aluminium (Al) in #225, cleavage fracture along a (111) sheet of He_i defects, 1 He per 4 primitive in-plane unit cells (planar density 3.63 × 10¹⁴ cm⁻²), electrically neutral cell, fracture plane between layers initially 2.30 Å apart | RPBE on rescaled r²SCAN geometries (remark: not checked against measurements; the guests by themselves already part the crystal) | change in unrelaxed cleavage energy per He atom with respect to the pristine crystal -2.13 eV | critical stress σ_c for rigid cleavage, estimated at the r²SCAN peak-stress opening 2.33 GPa | relative shift of the maximum traction from the pure-crystal value, estimated at the opening of maximum traction in r2SCAN -78.5 %